Task: estimate the r2SCAN result for tetragonal In1 La1 Y2 [P4/mmm, No. 123].
Answer: ΔE$_{f}$ -0.3 eV/atom

Q: What does G₀W₀@r²SCAN give for cubic P1 S3 Y3 [Pm-3m, No. 221]?
A: The lowest direct QP gap from one-shot GW starting from r2SCAN is 1.51 eV and the minimum direct gap minus fundamental gap from G0W0 on top of r2SCAN is 0.12 eV.

Task: estimate the DD-r²SCANH with spin-orbit coupling result for orthorhombic Ag1 Cl1 Cs2 F8 [Immm, No. 71].
Answer: calculated energy gap 5.8 eV

Task: estimate the r²SCAN+rVV10 result for orthorhombic C4 Li1 Tl1 [Immm, No. 71].
Answer: density ρ 5.02 g/cc, formation energy ΔE$_{cp}$ relative to the most competing phases 111 meV per atom, atomisation energy per atom 5.77 eV/atom and electronic DOS g(E$_{F}$) 0.25 per eV per atom

Task: estimate the r2SCAN result for monoclinic Ag1 Na1 O3 Sn1 [C2/m, No. 12].
Answer: V/N 13 A^3/atom

Task: estimate the HSE06 result for monoclinic Ga1 N2 P1 [Cc, No. 9].
Answer: calculated E$_{g}$^dir 3.82 eV and density ρ 4.02 g/cc

Q: What does r²SCAN, of the electrons alone, at long wavelengths give for tetragonal BaRe$_{2}$O$_{8}$ (barium perrhenate) [I-4m2, No. 119]?
A: The RI is 1.567 and the birefringence is 0.038.

Task: estimate the HSE06 result for Ba2CaCl6 [Immm].
Answer: calculated energy gap 6.5 eV

Q: What does Boltzmann equation in r²SCAN give for hexagonal N2 Na1 Re1 [P6$_{3}$/mmc, No. 194] (temperature: 300)?
A: The average lattice thermal conductivity at 300 K from the Boltzmann transport equation with r2SCAN is 71.16 W/(m K).

Task: estimate the r²SCAN with independent particles and HSE06's gap, where absorption reaches 1 per μm result for orthorhombic Al1 C1 Li1 [Pnma, No. 62] (remark: 1.02 eV above the gap).
Answer: photon energy at α = 1 × 10⁴ cm⁻¹ 2.68 eV

Q: What does r²SCAN+rVV10 give for orthorhombic B2 Ba1 Se6 [Cmce, No. 64]?
A: The net magnetization is 0.0 μ_B/atom.

Task: estimate the r2SCAN result for cubic RbBF$_{4}$ (rubidium tetrafluoroborate) [F-43m, No. 216].
Answer: density ρ 2.86 g/cc

Task: estimate the LDA result for trigonal C1 Tc2 [P-31m, No. 162].
Answer: TDDFT absorption depth at 30.4 nm 12.4 nm, TDDFT absorption depth at 58.4 nm 4.6 nm, R(30.4 nm) from TDDFT 0.94 % and R(58.4 nm) from TDDFT 32.5 %

Task: estimate the r²SCAN with spin-orbit coupling result for rhombohedral Cs1 Sb1 Se2 [R-3m, No. 166].
Answer: spin splitting at the bottom of the conduction band with the r2SCAN meta-GGA 0.000 meV, r2SCAN spin splitting at the valence band maximum 0.000 meV, Rashba parameter at the conduction band minimum (r2SCAN) 0.00 eV Å, r2SCAN Rashba coefficient α$_{R}$ at the valence band maximum 0.00 eV Å and r2SCAN VBM valley splitting 0.000 meV

Task: estimate the r2SCAN result for YThSb2 [R-3m].
Answer: ΔE$_{f}$ -1.3 eV/atom

Q: What does HSE06 give for cubic double perovskite Rb₂KBiF₆ (remark: without LO-TO splitting)?
A: The top zone-centre optical mode is 474 1/cm.

Task: estimate the r2SCAN result for cubic C1 Ge1 Y3 [Pm-3m, No. 221].
Answer: ΔE$_{f}$ -0.7 eV/atom

Task: estimate the r²SCAN+rVV10 result for hexagonal Br1 Cl1 Zr1 [P-6m2, No. 187].
Answer: ΔE$_{f}$ -1.8 eV/atom

Task: estimate the vdW-DF3-opt2 result for rhombohedral Ag1 Br2 I2 [R-3m, No. 166].
Answer: V/N 33 A^3/atom

Q: What does r²SCAN+rVV10 give for monoclinic Br5 Cs2 Li3 [C2/m, No. 12]?
A: The ΔE$_{f}$ is -1.9 eV/atom.

Task: estimate the r²SCANh result for rhombohedral K2 Mg1 O6 Te2 [R-3m, No. 166].
Answer: V/N 17 A^3/atom

Task: estimate the r²SCAN+rVV10 result for tetragonal Cl6 Cr1 Cs2 Sn1 [P4/mmm, No. 123].
Answer: V/N 29 A^3/atom

Task: estimate the vdW-DF3-opt2 result for rhombohedral ZrI$_{2}$ (zirconium diiodide) [R3m, No. 160].
Answer: density ρ 6.32 g/cc and formation energy ΔE$_{cp}$ relative to the most competing phases 13 meV per atom

Q: What does r2SCAN give for Sc2PbH2 [P63/mmc]?
A: The frequency of the highest optical mode at q = 0 neglecting LO–TO splitting is 1139 1/cm, the lowest optical phonon frequency is 43 1/cm and the frequency of H vibrating in phase with its periodic images is 1109 1/cm.